Simulation summary

With r2SCAN, we obtain for AgTaO3 (C2/m) (-1.6% biaxial strain in the (010) plane) a lattice constant a of 9.371 Å, a lattice constant b of 8.489 Å, a lattice constant c of 7.099 Å, a density of 7.943 g/cm³, a mean distance to the nearest neighbour of 1.948 Å and a shortest distance from O to its first shell of neighbours of 1.805 Å. Experiment gives unstrained AgTaO3 (perovskite type) a density of 9.244 g/cm³ (X-ray cell volume).